Calculated properties

[r2SCAN+rVV10] MgIn₄S₇ (#164): band-gap shift per unit pressure = -97.7 meV/GPa, calculated band-gap deformation potential dE_g/d ln V = 3.46 eV, calculated dE_g^dir/d ln V = -0.18 eV, bulk modulus (K) = 35.4 GPa
[DFT (r2SCAN)] SrGe₇P₁₂ (#148): band-gap shift per unit pressure = 10.8 meV/GPa, calculated band-gap deformation potential dE_g/d ln V = -0.53 eV, calculated dE_g^dir/d ln V = -0.41 eV, bulk modulus (K) = 49.0 GPa
[r2SCAN+rVV10] C₁₀H₁₅N₃O₈ (#1): band-gap shift per unit pressure = -29.5 meV/GPa, calculated band-gap deformation potential dE_g/d ln V = 0.51 eV, calculated dE_g^dir/d ln V = 0.51 eV, bulk modulus (K) = 17.3 GPa
[r2SCAN+rVV10] K₃Re₂NCl₁₀ (#139): band-gap shift per unit pressure = -51.8 meV/GPa, calculated band-gap deformation potential dE_g/d ln V = 1.19 eV, calculated dE_g^dir/d ln V = 1.15 eV, logarithmic volume derivative of the magnetic moment = 0.16, bulk modulus (K) = 22.9 GPa
[r2SCAN+rVV10] Gd₇CoI₁₂ (#1): band-gap shift per unit pressure = 0.5 meV/GPa, calculated band-gap deformation potential dE_g/d ln V = -0.01 eV, calculated dE_g^dir/d ln V = 1.45 eV, logarithmic volume derivative of the magnetic moment = 0.03, bulk modulus (K) = 23.8 GPa
[DFT (r2SCAN)] Sr₃CaHf₄O₁₂ (#6): band-gap shift per unit pressure = 9.4 meV/GPa, calculated band-gap deformation potential dE_g/d ln V = -1.56 eV, calculated dE_g^dir/d ln V = -1.56 eV, bulk modulus (K) = 167 GPa
[DFT (r2SCAN)] Bi2GeO5 (C2/c): band-gap shift per unit pressure = 56.1 meV/GPa, calculated band-gap deformation potential dE_g/d ln V = -2.75 eV, bulk modulus (K) = 49.0 GPa
[r2SCAN+U] Sc₂TiVO₆ (#146): band-gap shift per unit pressure = -10.5 meV/GPa, calculated band-gap deformation potential dE_g/d ln V = 1.96 eV, calculated dE_g^dir/d ln V = 1.92 eV, logarithmic volume derivative of the magnetic moment = 0.27, bulk modulus (K) = 186 GPa